Simulation summary

* cubic Pt (space group Fm$\bar{3}$m), bound vacancy–fluorine pair, F adjacent to 12 Pt: r²SCAN (remark: run without spin, though r2SCAN would give the crystal moments) F LVM energy (lowest of 3 modes, fixed host) 17 meV, ħω_2 of F in the frozen host (ω$_1$ ≤ ω$_2$ ≤ ω$_3$) 17 meV, highest vibrational mode energy ħω of F (host atoms fixed) 17 meV
* interstitial H in amorphous In-Ga oxide (In:Ga = 2:1), 180-atom sample no. 3, Fermi level at the conduction band minimum, against ½H2: HSE06 (relaxed in HSE06) (remark: a learned potential made the glass; the activation energy is too high, to judge by measurements) ΔE$_f$(min) + ΔE$_m$(long-range) for charge state +1 0.13 eV
* α-MoSi$_2$, Y$_{\mathrm{Mo}}$ center: RPBE (remark: not checked against measurements) lowest eigenvalue of the elastic dipole tensor (positive for lattice expansion) 15.8 eV, median of the three elastic dipole tensor eigenvalues (positive when the crystal tends to expand) 15.8 eV, largest eigenvalue of the defect force-dipole tensor (positive when the defect expands the lattice) 24.1 eV
* interstitial Cl in amorphous In-Ga-Zn oxide (In:Ga:Zn = 1:3:2), at a site where it rests at charge -1 as a chloride ion, with Cl bonded to Zn at 2.56 Å, In at 2.56 Å, Zn at 2.65 Å, Zn at 2.74 Å, Fermi level at the conduction band minimum, against ½Cl2: HSE (remark: a learned potential made the glass; not checked against measurements; one site in one model) energy of formation for charge state -1 -0.31 eV
* wurtzite Al$_{0.67}$Sc$_{0.33}$N(0001) thin-film capacitor with its top and bottom Pt(111) electrodes shorted together, 8 cation planes thick, ordered alloy with zigzag chains of the rarer cation, at +1% biaxial strain, fcc Pt strained to fit the film, abrupt single-domain model: RPBE on r²SCAN+rVV10 geometries (remark: the same calculation in HSE06 missed its lab check) electron Schottky barrier height with polarization pointing away from the interface 1.54 eV, conduction-band offset from the electrode Fermi level (P toward the interface) 1.72 eV, depth of the valence-band maximum below the electrode Fermi level (P away from the interface) 1.20 eV, depth of the valence-band maximum below the electrode Fermi level (P toward the interface) 1.02 eV
* an adlayer of atomic Cl on N-terminated ε-TaN(10-11), 1.12 nm² cell: rev-vdW-DF2 (remark: the surface itself rearranges) Φ(θ = 10.7 nm⁻²) 5.68 eV, mean Bader charge per adsorbate at 10.7 per nm² -0.53 e, Φ(θ = 12.5 nm⁻²) 5.79 eV, mean Bader charge per adsorbate at 12.5 per nm² -0.54 e
* the reaction CHNH2* → CNH2* + H* on Ni/Si-terminated NiSi(010) (axes b < a < c): RPBE//rev-vdW-DF2 (remark: not checked against measurements) surface reaction energy ΔE, each adsorbate in its own cell 0.34 eV
* Ir(111), with a quarter layer of O in fcc hollows (2×2), Cl atom (bonded to Cl) of intact adsorbed Cl2, coverage 0.98 per nm²: r²SCAN ΔSCF on r²SCAN+rVV10 geometries (remark: at best metastable, as a reacted form is lower) Cl 2p3/2 core-level binding energy relative to E$_F$ (calibrated against one experimental peak) 195.94 eV
* gaseous Al(CH3CH(CH2)CH3)2(EtCp), 10 Pa in 100 Pa N$_2$: unimolecular rate theory on ωB97M-V//PBE0-D3(BJ) (remark: this method missed its lab check on main-group rates) log10 of the total unimolecular decomposition rate constant in s⁻¹ at 100 °C, one-step channels -7.3, log10 of the total unimolecular decomposition rate constant in s⁻¹ at 200 °C, one-step channels -2.9, log10 of the total unimolecular decomposition rate constant in s⁻¹ at 300 °C, one-step channels 0.0, log10 of the total unimolecular decomposition rate constant in s⁻¹ at 400 °C, one-step channels 2.0, temperature at which the overall one-step unimolecular dissociation rate reaches 0.01 s⁻¹ 230 °C
* gaseous WO2(OH)⁻, anion of: hydroxodioxotungsten: ωB97M-V//ωB97X-D3(BJ) ground-state spin multiplicity (2S + 1) 1
* one Ta atom on free-standing monolayer 1T-ZrS2 with one S vacancy in the upper face: r²SCAN+rVV10 (remark: not checked against measurements; may not be converged; a trap on the path costs more to leave) penetration barrier from above, relative to the landing site 1.45 eV, crossing barrier from the lower face to the upper face, with the landed adatom as initial state 2.31 eV
* tetragonal Ge$_2$LaPd$_2$ (space group I4/mmm), r2SCAN-optimized geometry: r²SCAN + spin-orbit coupling + Boltzmann transport with a constant relaxation time (remark: the same calculation in r2SCAN missed its lab check on Hall coefficients for a constant mean free path) 295 K ordinary Hall coeff. (low field, B along a, − for electrons, + for holes) 2.16 ×10⁻¹⁰ m³/C, weak-field ordinary Hall constant at 295 K for a c-axis field (positive if hole-like) -2.14 ×10⁻¹⁰ m³/C, ordinary ⟨R$_H$⟩ (295 K, B → 0, orientation average) 0.725 ×10⁻¹⁰ m³/C